Calculated properties

Y2Cu8Al3Ga (P-4m2) / DFT-PBEsol / DOS within ~0.4 eV of E_F 0.354 states/eV per atom / excess enthalpy over a mechanical mixture of I4/mmm YCu4Al2 and I4/mmm YCu4Ga2 -4.073 meV atom⁻¹